Simulation summary

[r²SCAN] Co at the Cu(111)/C-terminated 3C-SiC(-1-1-1) coincidence interface, energetically preferred site, 0.72 nm² of interface per solute atom, 13:9 surface cells matched at 13.9°, mismatch strain of -1.4% and -1.4% taken up by SiC (remark: an idealized interface, with no sites tried inside the SiC): shortest Co-C distance from the solute = 2.35 Å, shortest Co-Si distance from the solute = 2.43 Å, shortest Co-Cu distance from the solute = 2.44 Å, Bader charge of solute Co = 0.38 e, magnetic moment of the Co solute (Hirshfeld) = 1.75 μB, atomic volume of the Co solute (Voronoi) = 11.2 Å3